Simulation summary

Crystal & Symmetry & Method & Theoretical band gap including spin-orbit coupling [eV] & Theoretical density [g cm⁻³] & Energy above the convex hull of competing phases [meV/atom] \\
\hline
SnTe7S8O32 & P1 & HSE06 hybrid DFT & 3.72 & 4.02 & 118 \\